We ran r2SCAN on a substitutional Fe impurity at the Ga site (Fe_Ga) in Al7GaN8 in Cm, No. 8 (chemically ordered alloy) and found that its iron Bader net charge at a total defect charge of +2 is 1.57 e, its iron Bader net charge at a total defect charge of +1 is 1.55 e, its iron Bader net charge at a total defect charge of 0 is 1.52 e and its iron Bader net charge at a total defect charge of -1 is 1.17 e.